| compound | symmetry | case | functional | remark | result |
|---|---|---|---|---|---|
| gas-phase dissociative ionization e⁻ + Ge(vinyl) → Ge⁺ + C2H3 + 2 e⁻ | - | - | PBE0-D3(BJ)//ωB97X-D3(BJ) | not checked against measurements | minimum energy thermochemically required for the reaction at 0 K 10.83 eV |
| β-Si3N4(0001) with 6.0 NH2 and 6.0 NH per nm² | - | band of the Si-N stretch of NH2 bonded to Si (mixed with the bend of NH bonded to two Si; motion of the slab's own bonds; one mode per cell) at the reacting site after the step N-H* + SiMe2(NMe2)2 → N-SiMe2(NMe2)* + HNMe2, 1.5 nm² cell | rev-vdW-DF2 | the product may have lower forms | average length of the stretching bonds 1.729 Å |
| OH-terminated amorphous Al₂O₃ (7.2 OH nm⁻²) | - | reaction MoF6 → MoF5* + F* at a full inhibitor layer of bis(dimethylamino)dimethylsilane (bound by SiMe2(NMe2)2 + H* → SiC4H12N* + C2H7N; 1.8 per nm²), 1.11 nm² surface unit cell, gas-phase pressure of 10 Pa | transition-state theory on optB88-vdW//r²SCAN+rVV10 | not checked against measurements; from a constrained structure, not a true saddle; in the adsorbed product the ligand only bridges to the surface; one patch of a glass that a learned potential made; other bonds change too; the slab has a lower form; the top may be a constrained point on the way into the layer; with estimated vibrations | log10 of the net turnover frequency in s⁻¹ at 250 °C, neglecting competing reactions 3.1; log10 of the net turnover frequency in s⁻¹ at 400 °C, neglecting competing reactions 2.5; log10 of the net turnover frequency in s⁻¹ at 550 °C, neglecting competing reactions 0.2 |
| wurtzite AlN | P63mc | Y on Al's site next to a vacancy of Al, net spin 1 μB at charge -2 and 0 μB at charge -3, in a metastable form at charge -2 | HISS | from an extrapolated curve; such barriers missed their lab check, and real ones can be far lower | classical hole trapping barrier from configuration-coordinate potential energy curves, defect charge -3 before capture 2.34 eV |
| CoAl on Al/Co-terminated CoAl(110) (thermal ALD, dosing order: Co(Me-amd)2, Al(C₂H₅)₃) | - | doses: 10 Pa for 2 s then 100 Pa for 10 s, with 5 s purges, Me-amd: N,N'-dimethylacetamidinate | a mean-field microkinetic model on r²SCAN+rVV10//rev-vdW-DF2 (worse than guessing on published processes) | this model missed its lab check; the model has no sink for the precursor's carbon, so any that stays limits growth; the precursor may be bound too weakly, as this method favours another spin; the slab's lower magnetic state isn't used; the cycles deposit an excess of the co-reactant's metal, with solid C favoured; the co-reactant alone keeps depositing its own metal | net Al GPC at 300 °C 5.2 atoms/nm²; net Co GPC at 300 °C 0.00 atoms/nm²; net Al GPC at 400 °C 160 atoms/nm²; net Co GPC at 400 °C 0.00 atoms/nm² |
| freestanding anatase (I41/amd) TiO₂ (112) slab with 6 cation layers | - | O → 2 Cl substitution, 1 per 29 Å² on each side | PBEsol on r²SCAN+rVV10 geometries | not checked against measurements; these methods wrongly put other TiO2 phases below rutile | energy relative to the bulk rutile (P42/mnm) phase and free HCl and H2O at 0 K 78.4 meV per cation; bulk energy difference ΔE (parent crystal minus P42/mnm rutile) -63.4 meV per cation |
| amorphous InGaZnO4 of low density (4.75 g/cm³) | - | O atom (bonded to 1 Ga and 2 Zn; 2.43 Å from the defect) at interstitial H (charge +1; as a hydroxyl; nearest metals Ga at 2.6 Å, In at 2.8 Å, Ga at 2.9 Å, Zn at 3.0 Å and Zn at 3.4 Å) | r2SCAN | such values missed their lab check; a learned potential made the glass | C_Q(¹⁷O) 3.63 MHz; electric field gradient asymmetry parameter 0.46 |
| In substituting for one Co atom at a depth of 0.7 Å in Si-terminated CoSi₂(111) | - | structural relaxation displaces indium from the site | rev-vdW-DF2 | this method missed its lab check on pure metals; the thin clean slab is slightly more stable with its upper planes slid | energy to replace one cobalt atom with indium, referred to gaseous InH₃ less 3/2 H₂ and to ferromagnetic solid cobalt -0.80 eV |
| one Ne atom on free-standing monolayer h-BN with a single N vacancy | - | the relaxed defect's two sides differ, and one is called the upper | HSE06-D3(BJ) on r²SCAN+rVV10 geometries | r2SCAN+rVV10 missed its lab check on the few such cases measured | adsorption energy (in its physisorption well on the upper side, negative if bound) -0.032 eV |
| bare Mo(110) | - | surface Mo atom (bonded to H and 10 Mo; level with the adsorbate-free surface's top heavy atom; one of 3 alike) beside reacted HCl (split into Cl (on Mo) and H (on Mo)), coverage 0.89 per nm² | RPBE ΔSCF on r²SCAN+rVV10 geometries | other products may be lower | Fermi-referenced Mo 3d5/2 XPS binding energy calibrated to a single measured peak 227.72 eV; ΔBE(Mo 3d5/2) vs. the substrate peak -0.17 eV |
| bare W(110) | - | reaction C4H9* → C4H8 + H* at a full inhibitor layer of butanethiol (bound by BuSH → C4H9* + S* + ½ H2; 2.7 per nm²), 1.48 nm² cell | transition-state theory on r²SCAN+rVV10 | this method missed its lab check on layers' densities and losses | forward Arrhenius activation energy at 250 °C 0.18 eV; base-10 logarithm of the forward frequency factor in s⁻¹ at 250 °C 13.3; log10 of the forward reaction rate constant in s⁻¹, T = 250 °C 11.5; base-10 logarithm of the reverse rate coefficient in s⁻¹ at 250 °C 10.7; k_B T² d ln k_des/dT for the gaseous product at 250 °C 1.28 eV; log10 of the pre-exponential factor for product desorption in s⁻¹ at 250 °C 18.4 |
| polar orthorhombic (Pca21) Hf0.5Zr0.5O2 with Ga on 12.5% of the cation sites and compensating vacancies on 3.12% of the O sites | - | stress-free, one quasi-random Hf14Zr14Ga4O62 cell | r2SCAN | not checked against measurements | calculated energy band gap (counting any defect levels) 4.32 eV |
| BuSH adsorbed on α-cristobalite SiO2(101) with 4.9 single silanols per nm² | - | adsorbed without dissociation, 0.61/nm² | rev-vdW-DF2//r²SCAN+rVV10 | the same calculation in r2SCAN+rVV10 missed its lab check | adsorption energy E_ads (negative = exothermic) -0.63 eV |
| gas-phase reaction HfCl4 + Si(OH)(NH2)3 → Hf(OSi(NH2)3)Cl3 + HCl | - | second reactant: a molecular model of a silanol on nitride; surface modeled: silicon nitride | PBE0-D3(BJ)//ωB97X-D3(BJ) | not checked against measurements; the saddle lies below the separated products; another of the model's groups binds in the highest saddle, which may lie too low | enthalpy of the singlet transition state relative to the separated reactants at 298 K -54.0 kJ mol⁻¹ |
| the reaction Ru(C6H6)* → Ru(cyclo[CCHCHCHCHCH])* + H* on Ru(10-15) | - | - | optB88-vdW//rev-vdW-DF2 | this method puts whole depositions too far uphill | reaction energy for separately adsorbed reactants and products 0.12 eV |
| B adatom on free-standing monolayer 2H-WS₂ | - | - | HSE06 | the same atoms are lower as another defect; such values missed their lab check | transition level ε(+/0) measured from the VBM 1.17 eV; transition level ε(+/0) measured down from the CBM 1.19 eV; vacuum-aligned ε(+1/0) -4.94 eV; transition level ε(0/-) measured from the VBM 2.21 eV; transition level ε(0/-) measured down from the CBM 0.15 eV; vacuum-aligned ε(0/-1) -3.90 eV |
| Ti-doped Pbcn HfO₂ (6.25 cat.% Ti) | - | epitaxially strained to the (001) plane of the polar phase at -2% biaxial strain, in its own lowest-energy orientation, single Hf₃₀Ti₂O₆₄ SQS | HSE06 on r²SCAN+rVV10 geometries | not checked against measurements | energy relative to the polar orthorhombic Pca2_1 film -69.9 meV per formula unit |
| a free-standing (110) film of 3 cation layers cut from zinc blende (F-43m) GaN | - | indexed on a 4.5 × 4.5 × 4.5 Å cell, bare | HSE06 on r²SCAN+rVV10 geometries | this method missed its lab check; the k-mesh can miss a band edge | ionization energy from the bulk VBM averaged over both surfaces 6.38 eV |
| copper dialuminide | No. 140 | free-standing (110) nanofilm (thickness 1.98 nm), slab of 19 atomic planes cleaved to leave Al 0.77 Å above the underlying Cu plane on each face, conduction along [001] at 300 K | r2SCAN | not checked against measurements | G_ball/W 26.0 G₀/nm; area-specific ballistic conductance G_bal/A 1.02 ×10¹⁵ S/m²; specific ballistic conductance (G/A) divided by its bulk value 0.913; σ/σ_bulk (same constant τ) 0.791 |
| first transition state in the aqueous cleavage of the Si-H bond of SiH(SiH3)2-H (a cluster model of silicon) by HF2⁻ | - | 4 further explicit waters, etchant at 1 mol/L, associative path; at this point: Si-F forms | B3LYP-D4/C-PCM | - | Si-H bond distance (bond to the leaving group) 1.486 Å; imag. freq. (abs. value) 97 cm^-1; Si···F distance for the bond being formed 2.180 Å; bond angle between the attacking and departing groups 81 degrees |
| the reaction Mo((CH3)3CN)2(N(CH3)2)* → Mo((CH3)3CN)(N(CH3)2)* + (CH3)3CN* on Si-terminated Mo3Si(110) | - | - | rev-vdW-DF2 | - | breaking Mo-N bond distance at the TS 2.81 Å; modulus of the imaginary harmonic frequency of the transition structure on a rigid slab 92 cm^-1; net QTAIM charge on the adsorbate in the transition state -1.27 e; ΔZPE‡ (forward) -0.01 eV |
| the gas-phase ion-pair formation e⁻ + HfCl(OEt) → Hf(OEt)⁺ + Cl⁻ + e⁻ | - | - | PBE0-D3(BJ)//ωB97X-D3(BJ) | not checked against measurements; the spin-orbit correction may lower a closed shell slightly too much | minimum energy thermochemically required for the reaction at 0 K 7.65 eV |
| OH-terminated amorphous HfO₂ (6.7 OH nm⁻²) | - | reaction O-H* + HfCp2Cl2 → O-Hf(C5H5)Cl2* + CpH (HfCp2Cl2 = dichlorobis(cyclopentadienyl)hafnium) at a full inhibitor layer of aniline (bound by aniline + OH* → C6H6N* + H2O; 4.2 per nm²), 1.19 nm² surface unit cell, gas-phase pressure of 10 Pa | transition-state theory on optB88-vdW//r²SCAN+rVV10 | not checked against measurements; from a constrained structure, not a true saddle; one patch of a glass that a learned potential made; the final products' energy is unknown; with estimated vibrations | log10 of the net turnover frequency in s⁻¹ at 150 °C, neglecting competing reactions -59.5; log10 of the net turnover frequency in s⁻¹ at 250 °C, neglecting competing reactions -48.6; log10 of the net turnover frequency in s⁻¹ at 350 °C, neglecting competing reactions -41.1 |
| substitutional chlorine impurity (Cl_O) in amorphous In-Ga-Zn-O of composition In:Ga:Zn = 1:1:4 | - | O site, first shell in the undefected cell: 2 Zn at 1.97, 1.97 Å + 2 In at 2.08, 2.48 Å | DD-PBE0 | a learned potential made the glass; not checked against measurements; one site in one model; includes a lasting rearrangement of the glass | transition level ε(+/-) measured down from the CBM -0.64 eV |